Compound & Case & Method & Remark & Result \\
\hline
4H-SiC (P63mc) with In on 6.25% of the Si sites (3.0×10²¹ cm⁻³) & periodic array of neutral dopants, site beside 4 C (hexagonal), at the undoped r2SCAN lattice, site symmetry 3m, no spin-orbit coupling & TASK on r2SCAN geometries & not checked against measurements; another form is close in energy, and other methods may prefer it; its carriers are neither clearly free nor bound; the valence band edge is ill-defined & shift of the lowest majority-spin VBM-derived level upon doping -0.321 eV; majority-spin VB edge spectral weight in the lowest split component 48 %; energy shift on doping of the second-lowest component of the split valence band maximum in the majority-spin channel 0.411 eV; share of the valence-band-edge spectral weight in its second-lowest split component (majority spin) 43 % \\
a-HfO$_{2}$ with an OH site density of 6.7 sites/nm² & reaction O-[C8H11O2Si]* + Hf(NMe2)4 → O-Hf(NMe2)3* + [C8H11O2Si]NMe2* (Hf(NMe2)4 = tetrakis(dimethylamido)hafnium) at a full inhibitor layer of trimethoxy(phenyl)silane (bound by SiPh(OMe)3 + H* → SiC8H11O2* + CH4O; 2.5 per nm²), 1.19 nm² supercell, gas pressure 10 Pa & transition-state theory on optB88-vdW//r2SCAN+rVV10 & not checked against measurements; from a constrained structure, not a true saddle; one patch of a glass that a learned potential made; the final products' energy is unknown; with estimated vibrations & lg(r$_{net}$ / s⁻¹) per site, competing pathways excluded, T = 150 °C -51.1; lg(r$_{net}$ / s⁻¹) per site, competing pathways excluded, T = 250 °C -42.9; lg(r$_{net}$ / s⁻¹) per site, competing pathways excluded, T = 350 °C -37.2 \\
clean Cu(111) & inhibitor layer of benzaldehyde (bound by benzaldehyde → C7H5O* + ½ H2), 1.48 nm² surface unit cell & rev-vdW-DF2//r2SCAN+rVV10 & r2SCAN+rVV10 missed its lab check on layers' densities and losses; this layer may not form & incremental reaction energy per molecule from 0 to 0.7 molecules per nm² 0.10 eV; incremental reaction energy per molecule from 0.7 to 1.3 molecules per nm² 0.01 eV; incremental reaction energy per molecule from 1.3 to 2 molecules per nm² -0.08 eV; incremental reaction energy per molecule from 2 to 2.7 molecules per nm² -0.19 eV; incremental reaction energy per molecule from 2.7 to 3.4 molecules per nm² -0.30 eV; incremental reaction energy per molecule from 3.4 to 4 molecules per nm² -0.43 eV \\
ZrClBr⁻ + Cl dissociation channel of electron attachment to an isolated ZrCl$_{2}$Br molecule & - & r2SCAN-D4//ωB97X-D3(BJ) & not checked against measurements; a ground state's spin is unsure & 0 K thermochemical limit for the reaction 3.91 eV \\
the gas-phase dissociation MoF4Cl2⁻ → MoF4Cl⁻ + Cl & - & ωB97M-V//ωB97X-D3(BJ) & not checked against measurements & dissociation energy D_0 2.64 eV \\
amorphous Si$_{44}$N$_{62}$H$_{26}$ (a model of SiN:H at 20 at.% H concentration) & reaction Si-N + HF → Si-F + H-N of one molecule with one Si-N bond, at the product geometry, for one 1.76 Å bond chosen as representative, which had 4 N around the attacked Si and 3 Si around the leaving N, at 120° and 122° to the bond & r2SCAN+rVV10 & the glass is a bond-switching model; other bonds change too; the attacked bond doesn't fully break & Bader effective charge of the Si being attacked 3.06 e; net atomic charge of the leaving N from Bader analysis -2.00 e; Bader charge on the F atom of the molecule -0.88 e; QTAIM charge of the transferred H atom 0.47 e \\
gas-phase DI channel e⁻ + WOF$_{2}$ → 2e⁻ + WOF⁺ + F & - & r2SCAN-D4//ωB97X-D3(BJ) & not checked against measurements & 0 K thermochemical limit for the reaction 14.85 eV \\
Co(0001), with a full layer of H in fcc hollows & (dimethylamino)trimethylsilane adsorbed, 0.84 nm² cell, gas at 10 Pa & transition-state theory on r2SCAN+rVV10 & not checked against measurements; another reaction may be faster & log10 of the equilibrium fractional coverage of the molecular (non-dissociated) precursor state at 250 °C, ignoring its reactions -7.2 \\
gaseous Si(iPr)F3⁻ & doublet, anion of: trifluoro(isopropyl)silane & ωB97X-D3(BJ) & the ion is at best metastable & center-to-ligand Si-C separation 1.917 Å; minimum center–ligand bond length r(Si–F) 1.656 Å; maximum Si–F distance (central atom to ligand) 1.710 Å; smallest angle between Si–C and Si–F bonds at the same Si atom 95 deg; maximum C-Si-F angle 104 deg; narrowest F–Si–F angle 93 deg \\
interlayer of oxygen (6.7 atoms/nm²) sandwiched between two (0001) surfaces of C40-type NbSi$_{2}$ & written bottom/top, parallel close-packed rows & r2SCAN meta-GGA & this method missed its lab check; an idealized interface; the parted faces rebuild; it has moments that may be an artifact & interface-stack work of separation, weakest plane 2.10 J/m^2 \\
an extra Ru atom in amorphous Si3N4 & charge +2, Fermi level at mid-gap, mean over cells' lowest sites & HSE06 on r2SCAN geometries & not checked against measurements; a learned potential made the glass; the guest binds to a flaw of the glass in some cells & solution energy relative to an isolated Ru atom -2.34 eV \\
gas-phase DEA reaction CFBrI$_{2}$ + e⁻ → CFI$_{2}$ + Br⁻ & - & B2GP-PLYP-D3(BJ)//ωB97X-D3(BJ) & not checked against measurements & 0 K thermochemical limit for the reaction -0.81 eV \\
Bi single atom on suspended monolayer h-BN with a single V_N defect & - & rev-vdW-DF2 on r2SCAN+rVV10 geometries & not checked against measurements & penetration barrier from above, relative to the landing site 7.67 eV; E$_{b}$(bottom→top) through the sheet, referenced to the landing site 7.66 eV \\
a free-standing (100) film of 6 cation layers cut from antipolar orthorhombic (Pbca) Hf0.5Zr0.5O2 & indexed on a 10.0 × 5.2 × 5.1 Å cell, Hf and Zr in alternate planes, with 1 × (O replaced by 2 F) on each face per 27 Å² cell & one-shot HSE06 on r2SCAN+rVV10 orbitals and geometries & this method missed its lab check; the k-mesh can miss a band edge & mean bulk-based ionization potential (IP) of the top and bottom surfaces 9.78 eV \\
SiC adsorbed on Al/Co-terminated CoAl(110) & - & RPBE//rev-vdW-DF2 & the same calculation in rev-vdW-DF2 missed its lab check & formation energy E$_{f}$ with respect to gaseous CH$_{4}$, SiH$_{4}$ and H$_{2}$ 2.07 eV \\
H-terminated Si(100)-(2×1), one H per dimer atom & etch step (*Ge)2(*SiH)SiH + H2O2(g) → (*Ge)(*SiH)SiH(OH) + *Ge(OH) (H2O2 breaking the Si-Ge back bond; Ge in place of two of the site's Si neighbours), surface unit cell of 1.18 nm² & r2SCAN+rVV10 & not checked against measurements & adsorption energy E$_{ads}$ prior to reaction, with negative values for exothermic adsorption -0.31 eV; ΔE from the separated reactants to the product -3.49 eV; E$_{rxn}$ at the lowest-energy site found, separated reactants → product -3.73 eV \\
gaseous SiF2I & name: difluoroiodosilyl radical & B2GP-PLYP-D3(BJ)//ωB97X-D3(BJ) & - & adiabatic ionization potential 8.09 eV \\
electron-impact ion-pair formation from gas-phase MoF$_{4}$Cl giving MoF$_{3}$Cl⁺ and F⁻ & - & CCSD(T)//ωB97X-D3(BJ) & not checked against measurements; some of this molecule's thresholds have a large triples correction & 0 K thermochemical limit for the reaction 9.86 eV \\
amorphous In2O3 & O atom (bonded to 4 In at 2.14 to 2.26 Å), defect-free, quenched sample 3 & r2SCAN meta-GGA & such values missed their lab check; a learned potential made the glass & ¹⁷O quadrupolar coupling constant C_Q -2.18 MHz; electric field gradient asymmetry parameter 0.77 \\
Ga–N bond cleavage in Ga(OH)$_{2}$(H$_{2}$O)-NHGa(OH)$_{2}$(H$_{2}$O) (GaN cluster model) by HO$_{2}$⁻ in aqueous solution with the anion's O–O bond left intact & 3 additional explicit water molecules, 1 M etchant, pathway in which the metal first binds the incoming group & ωB97M-V/C-PCM//B3LYP-D4 & this method missed its lab check; the change with temperature is unreliable; the metal has fewer neighbors than in many solids, so may react far more easily than its film; the metal may hold too few waters; ωB97M-V's barriers on metals are below measured ones; forms with a further bridge, which can be much lower, were left out & log10 of the Eyring rate constant per bond (s⁻¹) at 80 °C and 1 M etchant 3.2 \\
quartz-type GeO$_{2}$ & Zr$_\text{Ge}$ center & HSE06 hybrid DFT & - & closest zirconium–oxygen distance, charge state +2 1.87 Å; distance of the Zr atom from the lattice site, charge +2 1.42 Å; closest zirconium–oxygen distance, charge state 0 1.94 Å; distance of the Zr atom from the lattice site, charge 0 0.13 Å \\
melt-quenched amorphous InGaZnO$_{4}$ (quench rate 270 K/ps) & O atom (neighbours Ga at 1.84 Å (which has 4 O), Ga at 1.92 Å (4 O), In at 2.24 Å (5 O), In at 2.46 Å (6 O); 3.13 Å from the defect) at an O vacancy (charge +2; the missing O was bonded to 1 In, 1 Ga and 1 Zn; nearest metals Zn at 1.7 Å, In at 2.1 Å, Ga at 2.9 Å, Zn at 3.2 Å and Zn at 3.5 Å), broadened by 1 eV, energy scale aligned to the experimental peak of ZnO & r2SCAN with a full core hole & such values missed their lab check; a learned potential made the glass; includes a lasting rearrangement of the glass & oxygen K-edge photoabsorption onset (defined by σ reaching 0.25 Mb) 532.34 eV; centroid energy of the O K-edge absorption spectrum between 528 and 548 eV 538.69 eV; O K-edge XAS peak position (1st of 4 peaks) 534.7 eV; energy of the 2nd of 4 peaks in the O K-edge XANES 537.1 eV; energy of the 3rd of 4 absorption maxima at the oxygen K edge 540.6 eV; O K-edge XAS peak position (4th of 4 peaks) 545.1 eV \\
gas-phase reaction NH2I → NHI + H & - & PBE0-D3(BJ) & - & reactant N-H distance to the leaving group 1.016 Å; total bond order to the leaving ligand (Wiberg-Mayer analysis) 0.89; relaxed force constant of the breaking bond 686 N/m; net charge on the dissociating ligand in the undissociated reactant from Bader analysis 0.38 e; D$_{e}$ to unrelaxed fragments 416 kJ mol⁻¹ \\
gas-phase formation of SiH$_{3}$Cl and HN(CH$_{3}$)$_{2}$ from SiH$_{3}$N(CH$_{3}$)$_{2}$ and HCl by protonolysis & - & PW6B95-D3(BJ)//ωB97X-D3(BJ) & the same calculation in ωB97M-V missed its lab check on activation energies & enthalpy of the singlet transition state relative to the separated reactants at 298 K -19.6 kJ mol⁻¹ \\